Calculated properties

Crystal	Case	Theory	Remark	r(O-Si) [Å]	O–Si bond length to the adsorbate [Å]
a-SiO2 (4.1 OH/nm²)	surface O atom (bonded to Si, and to Si of the adsorbate; 0.4 Å below the adsorbate-free surface's top heavy atom) beside the adsorbed product of the step O-H* + Si(OEt)4 → O-Si(OEt)3* + EtOH, θ = 0.69 nm⁻²	r2SCAN+rVV10	one small patch, and a learned potential made the glass; the surface is metastable, as it has a lower form; the product may have lower forms	1.60	1.62